First-principles data

At the DFT-r2SCAN level, MgPd₁₄Sb (space group P4/mmm, tetragonal) shows an interband ε_2 averaged over 800–2500 nm of 53.
At the DFT-r2SCAN level, SrMg₂Zn₂Si₂ (space group R3̄m, rhombohedral) shows an interband ε_2 averaged over 800–2500 nm of 20.
According to DFT-r2SCAN, Ta2CuSi (space group Amm2) has an interband ε_2 averaged over 800–2500 nm of 25.
At the DFT-r2SCAN level, Y₂Ir₂Zn (space group C2/c, monoclinic) shows an interband ε_2 averaged over 800–2500 nm of 32.
According to DFT-r2SCAN, Ta4ZnGa (space group P4/mcc) has an interband ε_2 averaged over 800–2500 nm of 29.
According to r2SCAN+rVV10, La4SnSeS2 (space group P2/m) has an interband ε_2 averaged over 800–2500 nm of 13.
According to r2SCAN+rVV10, Ba₃Sn₄Bi₄ (space group Immm, orthorhombic) has an interband ε_2 averaged over 800–2500 nm of 25.
According to DFT-r2SCAN, LaNi₂RuGa₄ (space group R3̄m, rhombohedral) has an interband ε_2 averaged over 800–2500 nm of 26.
According to DFT-r2SCAN, HfZr₂ (space group P6̄2m, hexagonal) has an interband ε_2 averaged over 800–2500 nm of 40.
At the DFT-r2SCAN level, La2ThRe2N6 (space group I4/mmm) shows an interband ε_2 averaged over 800–2500 nm of 8.7.
At the DFT-r2SCAN level, Zr₂Ag (space group P4/nmm, tetragonal) shows an interband ε_2 averaged over 800–2500 nm of 37.
At the DFT-r2SCAN level, scandium trialuminide (ScAl₃) (space group P6₃/mmc, hexagonal) shows an interband ε_2 averaged over 800–2500 nm of 36.
At the DFT-r2SCAN level, Ta₂MnCo₉ (space group P4/mmm, tetragonal) shows an interband ε_2 averaged over 800–2500 nm of 46.
According to DFT-r2SCAN, Ru5Pt4 (space group I4/mmm) has an interband ε_2 averaged over 800–2500 nm of 122.
According to DFT-r2SCAN, Ru₂TiAl (space group P4/mmm, tetragonal) has an interband ε_2 averaged over 800–2500 nm of 12.
At the DFT-r2SCAN level, MgPd2Ag6 (space group C2/m) shows an interband ε_2 averaged over 800–2500 nm of 20.